Computed values

5-atom Co cluster on α-SiO$_{2}$(101) (cristobalite) with a surface Cl density of 4.9 nm⁻², most favorable adsorption geometry found, cluster unreacted with the surface; rev-vdW-DF2 (remark: the same calculation in r2SCAN+rVV10 missed its lab check; an atom lies within the surface; may include a change of the surface itself; includes the cost of raising sunken adatoms to the surface; rests on an intact structure that is metastable against reacting with the surface; a cluster changed between flat and heaped in this method; the flat form may be barely stable, or a saddle; the heaped form may be barely stable, or a saddle); reaction energy for cluster(N) → cluster(N−1) + isolated adatom, all adsorbed: 2.31 eV
rock salt AlN with B on 8.33% of the cation sites and Gd on 8.33% of the cation sites, stress-free, one quasi-random Al40B4Gd4N48 cell; DFT (PBEsol) (remark: the same calculation in r2SCAN+rVV10 missed its lab check); energy referenced to the wurtzite polymorph: 285.0 meV per formula unit